With TASK, we obtain for a neutral As vacancy defect (v_{As}) (8-fold site) in Mg₄CsAs₃ (No. 123) (supercell size: 32 atoms) a largest single-site spin moment (m_max) of 0.017 Bohr magnetons. Calculations on the (100) surface plane of AlGaSrSe₄ (No. 125) (d_slab = 3.8 Å) with HISS yield a CBM depth below vacuum of 2.9 eV. With GFN1-xTB (tight binding), we obtain for MoW₂NbS₈ (No. 44) an average DOS within approximately ±0.4 eV of the Fermi level of 0.393 states/eV per atom. Calculations on Cu₂MnO₅ (No. 12) with r2SCAN+rVV10 yield an average DOS within approximately ±0.4 eV of the Fermi level of 0.507 states/eV per atom. Calculations on GaAgMgSe₃ (No. 8) with DFT (PBEsol) yield a Hill-averaged shear modulus G_H of 15.03 GPa, a VRH Young's modulus of 41.27 GPa and a VRH Poisson's ratio of 0.373. Calculations on Pd₅Fe₄ (No. 139) with DFT (PBEsol) yield an average DOS within approximately ±0.4 eV of the Fermi level of 0.954 states/eV per atom, a DOS spin polarization near E_F of -55.62 % and a largest single-site spin moment (m_max) of 2.978 Bohr magnetons. With PBEsol+DMFT, we obtain for In₆MnZr₃ (No. 6) a calculated E_gap of 0.0 eV. With HSE06 hybrid DFT, we obtain for Mg substituting for Ti (6-fold site) in Ti3AlC2 (P63/mmc) (1 in 24) an average DOS within approximately ±0.4 eV of the Fermi level of 0.227 states/eV per atom. With r2SCAN meta-GGA, we obtain for neutral Pt on the S site (Pt_{S}) in a sheet of PtS₂ (supercell size: 36 atoms) a calculated largest energy gap near the Fermi level of 1.889 eV and a calculated E_LUMO − E_HOMO of 1.889 eV. Calculations on the (110) surface plane of CoRuSc₂ (No. 123) (d_slab = 8.8 Å) with HISS yield a calculated E_gap of 0.0 eV. With r2SCAN meta-GGA, we obtain for the (001) surface plane of Sn₂MoO₆ (No. 136) (d_slab = 14.6 Å) a mean NN distance of 1.968 Å, an extent of the slab's atomic coordinates along the surface normal of 13.14 Å and a minimum distance between any two atoms of 1.738 Å. Calculations on the (110) surface plane of Al₂CS (No. 122) (d_slab = 8.9 Å) with rMS-RPBEl yield a CBM depth below vacuum of 3.7 eV.